Calculated properties

[a mean-field microkinetic model on optB88-vdW//rev-vdW-DF2 (worse than guessing on published processes)] thermal ALD of Pt on Pt(111) from PtF6, then CH3CH(CH3)OH, doses: 10 Pa for 2 s then 100 Pa for 10 s, with 5 s purges (remark: this model missed its lab check; no growth of Pt, with solid PtF4 favoured; that may be false, as this functional puts deposition too far uphill): net growth per cycle (GPC) of Pt at 100 °C = 0.00 atoms/nm²